Calculated properties

Task: estimate the r²SCAN result for an extra Y atom in amorphous SiOₓ with x = 1.5 (charge +1, mean over cells' lowest sites) (remark: this method missed its lab check; the glass is a bond-switching model).
Answer: distance from Y to its nearest neighbor 2.04 Å